Calculated properties

With DFT (r2SCAN), we obtain for a neutral F interstitial in graphite (C) [P63/mmc] (36-atom cell) (remark: doubtful: the moment doesn't fit the electron count, so bands are partly filled on this k-mesh) a theoretical gap between the highest occupied and lowest unoccupied levels of 0.000 eV.